Simulation summary

Formula; Symmetry; System; Method; Mean isomer shift against Ru metal [mm/s]
tetragonal Ga5PdRu4; P4/mmm; ruthenium-99 Mössbauer spectra; r2SCAN meta-GGA; -0.60